First-principles data

compound; symmetry; case; functional; remark; result
transition state for the gas-phase silylation reaction RuOF4 + SiHCl3 → RuO(SiCl3)F3 + HF; -; singlet pathway; ωB97X-D3(BJ); -; "unsigned imaginary frequency νi 1275 1/cm; d(Ru–H) of the additional bond between the reactants 1.73 Å; Mayer bond order for the additional inter-reactant Ru-H bond 0.31; Hirshfeld group charge Q of the atoms originating from the first reactant -0.25 e"
gaseous Rh(N(CH3)2)F5; -; -; ωB97X-D3(BJ); spin-contaminated; total dipole moment 8.99 D
amorphous InGaZnO4 capped with amorphous Al2O3; -; "Ga atom (bonded to 4 O at 1.82 to 1.87 Å; 1.8 Å from the defect's centre; 2.5 Å into the amorphous InGaZnO4 from the interface) at an O vacancy (charge +2; 3.9 Å into the amorphous InGaZnO4 from the interface) in a stack"; hybrid DFT (HSE06); "one small model of the interface; includes a wider rearrangement of the stack; an unsure alignment"; ground-state intrinsic atomic orbital (IAO) charge on the gallium atom 0.99 e
intermetallic Ni2Al3; P-3m1, #164; F at a vacancy of Ni near Ni on Al's site, single substitution at one Al site, Wyckoff 2d; r2SCAN + defect scattering theory; "not checked against measurements; another form has nearly the same energy"; "Δρ0,avg/c in the dilute limit 37.7 μΩ cm per at.%; dilute-limit defect resistivity per at.% for current along a 29.1 μΩ cm per at.%; Δρ0,c per at.% in the dilute limit 54.9 μΩ cm per at.%"